Simulation summary

Compound  Space group  System  Method  Remark  Result
monoclinic MnFe6  No. 12  -  DFT-r2SCAN  -  density of states within about 0.2 eV of the Fermi level 0.631 states/eV per atom; spin polarisation near the Fermi level 15.15 %; largest spin moment on one atom 2.531 μB
zincblende CdSe  -  indium atom occupying a cadmium lattice site (InCd), 1 out of 16  DFT-r2SCAN  doubtful: it includes the strain energy of another functional's geometry  substitution energy 0.83 eV